First-principles data

We ran r²SCAN on Au₇Sn₂Ge₂ (space group #12) and found that its mean Bader charge (Au) is -0.35 e, its mean Bader charge (Sn) is 0.82 e and its mean Bader charge (Ge) is 0.42 e.
When CsLiSrCl₄ (space group #11) is calculated with r²SCAN+rVV10, the mean Bader charge (Cs) is 0.88 e, the mean Bader charge (Li) is 0.89 e, the mean Bader charge (Sr) is 1.64 e and the mean Bader charge (Cl) is -0.85 e.
We ran r²SCAN on ScZn₁₇Al (space group #160) and found that its mean Bader charge (Sc) is 1.51 e, its mean Bader charge (Zn) is -0.12 e and its mean Bader charge (Al) is 0.58 e.
When C₁₇H₁₄ClN₃O₄ (space group #15) is calculated with r²SCAN+rVV10, the mean Bader charge (C) is 0.18 e, the mean Bader charge (H) is 0.13 e, the mean Bader charge (O) is -1.06 e, the mean Bader charge (N) is -1.32 e and the mean Bader charge (Cl) is 3.30 e.
We ran r²SCAN+rVV10 on Ba₅Al₄Bi₅ (space group #104) and found that its mean Bader charge (Ba) is 1.26 e, its mean Bader charge (Al) is 0.31 e and its mean Bader charge (Bi) is -1.50 e.
When Na2CdOsO6 (space group P21/c) is calculated with r²SCAN, the mean Bader charge (Na) is 0.89 e, the mean Bader charge (Cd) is 1.41 e, the mean Bader charge (Os) is 2.99 e and the mean Bader charge (O) is -1.03 e.
We ran r²SCAN+rVV10 on Y₆CuTe₅ (space group #12) and found that its mean Bader charge (Y) is 1.66 e, its mean Bader charge (Cu) is -2.54 e and its mean Bader charge (Te) is -1.48 e.
When BiCu₂AlSe₄ (space group #121) is calculated with r²SCAN+rVV10, the mean Bader charge (Bi) is 1.08 e, the mean Bader charge (Cu) is 0.42 e, the mean Bader charge (Al) is 2.20 e and the mean Bader charge (Se) is -1.03 e.
When VRu2Rh8 (space group C2/m) is calculated with r²SCAN, the mean Bader charge (V) is 1.29 e, the mean Bader charge (Ru) is 0.18 e and the mean Bader charge (Rh) is -0.21 e.
We ran r²SCAN on BaHf2O5 (space group C2/m) and found that its mean Bader charge (Ba) is 1.62 e, its mean Bader charge (Hf) is 2.65 e and its mean Bader charge (O) is -1.39 e.
We ran r²SCAN on Rb₂Cd₃ScF₁₂ (space group #166) and found that its mean Bader charge (Rb) is 0.95 e, its mean Bader charge (Cd) is 1.57 e, its mean Bader charge (Sc) is 2.25 e and its mean Bader charge (F) is -0.74 e.
We ran r²SCAN+rVV10 on CsTlGeI₄ (space group #107) and found that its mean Bader charge (Cs) is 0.83 e, its mean Bader charge (Tl) is 0.68 e, its mean Bader charge (Ge) is 0.73 e and its mean Bader charge (I) is -0.56 e.
When Np₂ClF₆ (space group #71) is calculated with r²SCAN+U, the mean Bader charge (Np) is 2.62 e, the mean Bader charge (Cl) is -0.65 e and the mean Bader charge (F) is -0.77 e.
When Li4Fe2Ti3V3O16 (space group P1) is calculated with r²SCAN+U, the mean Bader charge (Li) is 0.89 e, the mean Bader charge (Fe) is 1.94 e, the mean Bader charge (Ti) is 2.35 e, the mean Bader charge (V) is 2.03 e and the mean Bader charge (O) is -1.29 e.
When RbFeS2 (space group C2/c) is calculated with r²SCAN+rVV10, the mean Bader charge (Rb) is 0.84 e, the mean Bader charge (Fe) is 1.10 e and the mean Bader charge (S) is -0.97 e.
When Cu₅RhBr₁₂ (space group #12) is calculated with r²SCAN+U+rVV10, the mean Bader charge (Cu) is 0.77 e, the mean Bader charge (Rh) is 0.72 e and the mean Bader charge (Br) is -0.38 e.